We ran HSE06+D3(BJ) on Nb2WS5Se in Cm (remark: doubtful: it includes the strain energy of another functional's geometry) and found that its formation enthalpy is -1.10 eV/atom. When tetragonal Y₈Al in I4/mmm is calculated with DFT-HSE06 (remark: doubtful: it includes the strain energy of another functional's geometry), the formation enthalpy is 0.00 eV/atom. We ran vdW-DF3-opt2 on monoclinic HfSbTe₄ in C2/m (remark: doubtful: it includes the strain energy of another functional's geometry) and found that its formation enthalpy is -0.42 eV/atom. In experiments on Bi2Se2Te (R-3m), the formation enthalpy is -128 kJ/mol. When rhombohedral Bi₂Se₂Te in R3m is calculated with rVV10, the formation enthalpy is -0.34 eV/atom. We ran AM05 on monoclinic Sr₂PbC₃O₉ in C2 (remark: doubtful: it includes the strain energy of another functional's geometry) and found that its formation enthalpy is -2.00 eV/atom. We ran MACE-MPA-0 (machine-learned potential) on Co4Zn in I4/m and found that its formation enthalpy is 0.03 eV/atom. When monoclinic SrBiBS₄ in C2/m is calculated with PBEsol+D3(BJ) (remark: doubtful: it includes the strain energy of another functional's geometry), the formation enthalpy is -1.03 eV/atom. When rhombohedral Ag₄CoIr₃Te₈ in R3̄m is calculated with DFT-HSE06 (remark: doubtful: it includes the strain energy of another functional's geometry), the formation enthalpy is -0.26 eV/atom. We ran DFT (LDA) on monoclinic Ga₂Se₅ in C2/m and found that its formation enthalpy is -0.38 eV/atom. When rhombohedral K₂SrSnBr₆ in R3 is calculated with DFT-PBEsol, the formation enthalpy is -1.69 eV/atom. When Zr5AgSn3 in P63/mcm is calculated with DFT (LDA) (remark: doubtful: it includes the strain energy of another functional's geometry), the formation enthalpy is -0.57 eV/atom. When hexagonal LaCoZn in P6̄2m is calculated with DFT-HSE06 (remark: doubtful: it includes the strain energy of another functional's geometry), the formation enthalpy is 0.09 eV/atom. When orthorhombic Pt₅PdGe₂Si in Amm2 is calculated with DFT (LDA) (remark: doubtful: it includes the strain energy of another functional's geometry), the formation enthalpy is -0.52 eV/atom. When orthorhombic Bi₂Al₄O₉ in Pbam is calculated with DFT-HSE06 (remark: doubtful: it includes the strain energy of another functional's geometry), the formation enthalpy is -2.55 eV/atom. When orthorhombic CoNiB₂ in Pmc2₁ is calculated with PET-OMat-S (machine-learned potential), the formation enthalpy is -0.30 eV/atom. When monoclinic InSbNb₂O₈ in C2 is calculated with DFT-r2SCAN, the formation enthalpy is -2.35 eV/atom. We ran SevenNet-0 (machine-learned potential) on monoclinic BaSr₃Mg₂Si₄O₁₄ in Cm and found that its formation enthalpy is -3.02 eV/atom. We ran vdW-DF2 on Sr2Ca2In2N in I41/amd (remark: doubtful: it includes the strain energy of another functional's geometry) and found that its formation enthalpy is -0.63 eV/atom. We ran DFT-PBEsol on SrCaMg6 in P4/mmm and found that its formation enthalpy is -0.04 eV/atom. When triclinic Cu₂WO₄ in P1̄ is calculated with DFT-HSE06, the formation enthalpy is -1.39 eV/atom. When monoclinic NbFeS₅ in P2₁/m is calculated with rVV10, the formation enthalpy is -0.74 eV/atom. When hexagonal CaVB₄ in P6/mmm is calculated with DFT-r2SCAN, the formation enthalpy is -0.51 eV/atom. We ran DFT-HSE06 on Mg4Pd5Au in P4/mmm (remark: doubtful: it includes the strain energy of another functional's geometry) and found that its formation enthalpy is -0.76 eV/atom. When monoclinic Ba₅SrS₄O₂ in C2/m is calculated with r²SCAN+D3(BJ)-ATM, the formation enthalpy is -2.52 eV/atom. When tetragonal Sc₄AgZn in P4/mmm is calculated with mBEEF (remark: doubtful: it includes the strain energy of another functional's geometry), the formation enthalpy is -0.23 eV/atom. When monoclinic PtTaNbTe₆ in Cm is calculated with r²SCAN+rVV10, the formation enthalpy is -0.43 eV/atom. We ran DFT-HSE06 on monoclinic RbLiH₂Br₂Cl₂ in C2 and found that its formation enthalpy is -1.17 eV/atom. We ran DFT-PBEsol on orthorhombic Nb₄CoNi₅Al₂ in Amm2 and found that its formation enthalpy is -0.36 eV/atom. When cubic Li₂Cu₆ZrTiTe₈ in F4̄3m is calculated with DFT-PBEsol, the formation enthalpy is -0.44 eV/atom. We ran OFR2 on Ru4Cu3Al7 in P4/mmm (remark: doubtful: it includes the strain energy of another functional's geometry) and found that its formation enthalpy is -0.54 eV/atom. We ran DFT-PBEsol on V4InAlC2 in P-6m2 and found that its formation enthalpy is -0.50 eV/atom. We ran WC on Li2TeF6 in P312 and found that its formation enthalpy is -2.45 eV/atom.